Computed values

Q: What does HSE06 (partly with r2SCAN force constants) + T-matrix and Boltzmann transport give for a substitutional As impurity at the In site in InP (BTE-RTA, T = 300 K, q = +2, n_def = 1e20 cm⁻³, carrier-phonon scattering not included) (remark: the same calculation in r2SCAN missed its lab check on dopants that give free carriers; the defect's scattering is probably a little low)?
A: The vibrational frequency below which modes carry 50% of the phonon heat flux is 1.2 THz and the phonon mean free path Λ corresponding to a normalized cumulative thermal conductivity of 50% is 760 nm.

Q: What does r2SCAN + T-matrix and Boltzmann transport give for a vacancy on N's site in β-Si3N4 (1 × 10²⁰ cm⁻³ defects of charge +1 on N sites (Wyckoff 2c, threefold axis), at 300 K within the relaxation time approximation, without scattering by free carriers) (remark: this method missed its lab check on dopants that give free carriers; the defect's scattering is probably a little low; this method makes the pure crystal's conductivity far too high; a lower structure may have been missed; this charge state may not be the stable one)?
A: The vibrational frequency below which modes carry 50% of the phonon heat flux is 3.3 THz and the phonon mean free path Λ corresponding to a normalized cumulative thermal conductivity of 50% is 380 nm.

Task: estimate the r2SCAN + T-matrix and Boltzmann transport result for Au on Al's site in α-Al2O3 [R-3c] (charge -2, Au relaxed off the site, no free-carrier scattering, 1e20 defects/cm³, 300 K, relaxation-time approximation) (remark: this method missed its lab check on dopants that give free carriers; the defect's scattering is probably a little low).
Answer: vibrational frequency below which modes carry 50% of the phonon heat flux 5.3 THz and phonon mean free path Λ corresponding to a normalized cumulative thermal conductivity of 50% 32 nm

Q: What does HSE06 (partly with r2SCAN force constants) + T-matrix and Boltzmann transport give for a substitutional As impurity at the Al site in AlN (1E20 defects/cm3 of charge -2, As relaxes away from the ideal site, no phonon scattering by carriers, single-mode RTA, 300 K) (remark: the same calculation in r2SCAN missed its lab check on dopants that give free carriers; the defect's scattering is probably a little low; from a small supercell, whose images affect the defect strongly)?
A: The vibrational frequency below which modes carry 50% of the phonon heat flux is 3.9 THz and the phonon mean free path Λ corresponding to a normalized cumulative thermal conductivity of 50% is 61 nm.

Q: What does PBEsol (partly with r2SCAN force constants) + T-matrix and Boltzmann transport give for Ca on Si's site in 3C-SiC [F-43m] (charge +1, 3 unpaired electrons, no free-carrier scattering, 1e20 defects/cm³, 300 K, relaxation-time approximation) (remark: the same calculation in r2SCAN missed its lab check on dopants that give free carriers; the defect's scattering is probably a little low; leaves out scattering by the defect's spin or reorientation; may not be converged in the phonon mesh; from a small supercell, whose images affect the defect strongly)?
A: The vibrational frequency below which modes carry 50% of the phonon heat flux is 2.8 THz and the phonon mean free path Λ corresponding to a normalized cumulative thermal conductivity of 50% is 340 nm.

Q: What does HSE06 (partly with r2SCAN force constants) + T-matrix and Boltzmann transport give for a substitutional W impurity at the Sn site in rutile SnO2 (BTE-RTA, T = 300 K, q = +2, n_def = 1e20 cm⁻³, carrier-phonon scattering not included) (remark: the same calculation in r2SCAN missed its lab check on dopants that give free carriers; the defect's scattering is probably a little low; the change in the bonds probably reaches beyond the atoms calculated)?
A: The vibrational frequency below which modes carry 50% of the phonon heat flux is 2.6 THz and the phonon mean free path Λ corresponding to a normalized cumulative thermal conductivity of 50% is 70 nm.

Task: estimate the PBEsol (partly with r2SCAN force constants) + T-matrix and Boltzmann transport result for a substitutional P impurity at the O site in alpha-BeO (BTE-RTA, T = 300 K, q = -1, n_def = 1e20 cm⁻³, carrier-phonon scattering not included) (remark: the same calculation in r2SCAN missed its lab check on dopants that give free carriers; the defect's scattering is probably a little low; the change in the bonds probably reaches beyond the atoms calculated).
Answer: vibrational frequency below which modes carry 50% of the phonon heat flux 7.4 THz and phonon mean free path Λ corresponding to a normalized cumulative thermal conductivity of 50% 60 nm

Q: What does HSE06 (partly with r2SCAN force constants) + T-matrix and Boltzmann transport give for a substitutional As impurity at the Al site in zinc-blende AlP [F-43m, No. 216] (BTE-RTA, T = 300 K, q = +2, n_def = 1e20 cm⁻³, carrier-phonon scattering not included) (remark: the same calculation in r2SCAN missed its lab check on dopants that give free carriers; the defect's scattering is probably a little low)?
A: The vibrational frequency below which modes carry 50% of the phonon heat flux is 2.4 THz and the phonon mean free path Λ corresponding to a normalized cumulative thermal conductivity of 50% is 250 nm.

Task: estimate the r2SCAN + T-matrix and Boltzmann transport result for B on a lattice site in diamond (C) (BTE-RTA, T = 300 K, q = -1, n_def = 1e20 cm⁻³, carrier-phonon scattering not included) (remark: this method missed its lab check on dopants that give free carriers).
Answer: vibrational frequency below which modes carry 50% of the phonon heat flux 13 THz and phonon mean free path Λ corresponding to a normalized cumulative thermal conductivity of 50% 550 nm

Q: What does HSE06 (partly with r2SCAN force constants) + T-matrix and Boltzmann transport give for a substitutional Be impurity at the Mg site in MgO (1 x 10^20 uncharged defects per cm³ at 300 K, beryllium relaxed away from the ideal site, within the RTA) (remark: the same calculation in r2SCAN missed its lab check)?
A: The vibrational frequency below which modes carry 50% of the phonon heat flux is 5.5 THz and the phonon mean free path Λ corresponding to a normalized cumulative thermal conductivity of 50% is 33 nm.

Q: What does r2SCAN + T-matrix and Boltzmann transport give for a substitutional Pb impurity at the Ga site in GaAs (BTE-RTA, T = 300 K, q = +1, n_def = 1e20 cm⁻³, carrier-phonon scattering not included) (remark: this method missed its lab check on dopants that give free carriers; the defect's scattering is probably a little low)?
A: The vibrational frequency below which modes carry 50% of the phonon heat flux is 2.1 THz and the phonon mean free path Λ corresponding to a normalized cumulative thermal conductivity of 50% is 98 nm.

Q: What does PBEsol (partly with r2SCAN force constants) + T-matrix and Boltzmann transport give for the Li interstitial in zinc-blende BP (BTE-RTA, T = 300 K, q = +1, n_def = 1e20 cm⁻³, carrier-phonon scattering not included) (remark: the same calculation in r2SCAN missed its lab check on dopants that give free carriers)?
A: The vibrational frequency below which modes carry 50% of the phonon heat flux is 4.7 THz and the phonon mean free path Λ corresponding to a normalized cumulative thermal conductivity of 50% is 770 nm.

Task: estimate the HSE06 (partly with r2SCAN force constants) + T-matrix and Boltzmann transport result for Sb on Ga's site in ZnInGaO4 [R3m] (ordered model, charge +2, no free-carrier scattering, 1e20 defects/cm³, 300 K, relaxation-time approximation) (remark: the same calculation in r2SCAN missed its lab check on dopants that give free carriers; the defect's scattering is probably a little low; the real, disordered material conducts heat much less well).
Answer: vibrational frequency below which modes carry 50% of the phonon heat flux 1.7 THz and phonon mean free path Λ corresponding to a normalized cumulative thermal conductivity of 50% 210 nm

Task: estimate the HSE06 (partly with r2SCAN force constants) + T-matrix and Boltzmann transport result for In on a lattice site in Ge (BTE-RTA, T = 300 K, q = -1, n_def = 1e20 cm⁻³, carrier-phonon scattering not included) (remark: the same calculation in r2SCAN missed its lab check on dopants that give free carriers).
Answer: vibrational frequency below which modes carry 50% of the phonon heat flux 1.1 THz and phonon mean free path Λ corresponding to a normalized cumulative thermal conductivity of 50% 770 nm

Task: estimate the PBEsol (partly with r2SCAN force constants) + T-matrix and Boltzmann transport result for a vacancy on O's site in α-Ga2O3 (BTE-RTA, T = 300 K, q = +2, n_def = 1e20 cm⁻³, carrier-phonon scattering not included) (remark: the same calculation in r2SCAN missed its lab check on dopants that give free carriers; the defect's scattering is probably a little low; the change in the bonds probably reaches beyond the atoms calculated; a lower structure may have been missed; this charge state may not be the stable one).
Answer: vibrational frequency below which modes carry 50% of the phonon heat flux 2.4 THz and phonon mean free path Λ corresponding to a normalized cumulative thermal conductivity of 50% 55 nm

Q: What does HSE06 (partly with r2SCAN force constants) + T-matrix and Boltzmann transport give for a substitutional Si impurity at the As site in AlAs (BTE-RTA, T = 300 K, q = -1, n_def = 1e20 cm⁻³, carrier-phonon scattering not included) (remark: the same calculation in r2SCAN missed its lab check on dopants that give free carriers; the defect's scattering is probably a little low)?
A: The vibrational frequency below which modes carry 50% of the phonon heat flux is 2.1 THz and the phonon mean free path Λ corresponding to a normalized cumulative thermal conductivity of 50% is 300 nm.

Task: estimate the r2SCAN + T-matrix and Boltzmann transport result for a substitutional Cr impurity at the B site in BN [F-43m, No. 216] (RTA at 300 K, q = +1, S = 2/2, n_def = 1×10²⁰ cm⁻³, without phonon–carrier scattering) (remark: this method missed its lab check on dopants that give free carriers; the defect's scattering is probably a little low; leaves out scattering by the defect's spin or reorientation).
Answer: vibrational frequency below which modes carry 50% of the phonon heat flux 11 THz and phonon mean free path Λ corresponding to a normalized cumulative thermal conductivity of 50% 99 nm

Task: estimate the HSE06 (partly with r2SCAN force constants) + T-matrix and Boltzmann transport result for the Li interstitial in GaN (BTE-RTA, T = 300 K, q = +1, n_def = 1e20 cm⁻³, carrier-phonon scattering not included) (remark: the same calculation in r2SCAN missed its lab check on dopants that give free carriers; the defect's scattering is probably a little low).
Answer: vibrational frequency below which modes carry 50% of the phonon heat flux 2.3 THz and phonon mean free path Λ corresponding to a normalized cumulative thermal conductivity of 50% 880 nm

Q: What does PBEsol (partly with r2SCAN force constants) + T-matrix and Boltzmann transport give for Bi on Zn's site in wurtzite ZnO [P63mc] (charge +1, no free-carrier scattering, 1e20 defects/cm³, 300 K, relaxation-time approximation) (remark: the same calculation in r2SCAN missed its lab check on dopants that give free carriers; the defect's scattering is probably a little low)?
A: The vibrational frequency below which modes carry 50% of the phonon heat flux is 2.8 THz and the phonon mean free path Λ corresponding to a normalized cumulative thermal conductivity of 50% is 33 nm.

Task: estimate the r2SCAN + T-matrix and Boltzmann transport result for a substitutional P impurity at the B site in zinc-blende BAs (neutral defects, 1 × 10²⁰ cm⁻³, 300 K, RTA) (remark: this method missed its lab check; rough, as its electronic state depends on the k-points).
Answer: vibrational frequency below which modes carry 50% of the phonon heat flux 4.4 THz and phonon mean free path Λ corresponding to a normalized cumulative thermal conductivity of 50% 110 nm

Task: estimate the PBEsol (partly with r2SCAN force constants) + T-matrix and Boltzmann transport result for P on O's site in monoclinic HfO2 [P21/c] (threefold O site, charge +5, P relaxed off the site, like an interstitial beside a vacancy, no free-carrier scattering, 1e20 defects/cm³, 300 K, relaxation-time approximation) (remark: the same calculation in r2SCAN missed its lab check on dopants that give free carriers; the defect's scattering is probably a little low; the host's anharmonic force constants fit less well than usual).
Answer: vibrational frequency below which modes carry 50% of the phonon heat flux 1.9 THz and phonon mean free path Λ corresponding to a normalized cumulative thermal conductivity of 50% 35 nm

Task: estimate the PBEsol (partly with r2SCAN force constants) + T-matrix and Boltzmann transport result for interstitial Fe in bixbyite In2O3 [Ia-3] (charge +2, 4 unpaired electrons, no free-carrier scattering, 1e20 defects/cm³, 300 K, relaxation-time approximation) (remark: the same calculation in r2SCAN missed its lab check on dopants that give free carriers; the defect's scattering is probably a little low; leaves out scattering by the defect's spin or reorientation; may not be converged in the phonon mesh; rough, as an atom is too loosely held to be harmonic).
Answer: vibrational frequency below which modes carry 50% of the phonon heat flux 1.2 THz and phonon mean free path Λ corresponding to a normalized cumulative thermal conductivity of 50% 61 nm

Task: estimate the r2SCAN + T-matrix and Boltzmann transport result for a substitutional W impurity at the Ge site in zinc-blende GeSi [F-43m, No. 216] (ordered structure, neutral defect with 2 unpaired electrons, defect concentration 1×10²⁰ cm⁻³, T = 300 K, RTA) (remark: this method missed its lab check; leaves out scattering by the defect's spin or reorientation; the real, disordered material conducts heat much less well).
Answer: vibrational frequency below which modes carry 50% of the phonon heat flux 1.4 THz and phonon mean free path Λ corresponding to a normalized cumulative thermal conductivity of 50% 490 nm